Within r2SCAN+rVV10, Bi3InO6 in Cmc21 is found to have a density of 8.86 g/cm³, an energy above competing phases of 87 meV/atom and a cohesive energy of 4.14 eV/atom. CuMgVO4 in Cmcm was studied in r²SCAN, where its density equals 4.39 g/cm³, its energy above competing phases equals 19 meV/atom and its cohesive energy equals 5.37 eV/atom. Within r²SCAN, LaNbSi3 in P63/mmc is found to have a density of 5.37 g/cm³, an energy above competing phases of 7 meV/atom, a cohesive energy of 5.55 eV/atom and a states at Fermi level of 0.51 per eV per atom. Bi7TiV8O32 in P1 was studied in r²SCAN, where its density equals 6.38 g/cm³, its energy above competing phases equals 50 meV/atom and its cohesive energy equals 5.28 eV/atom.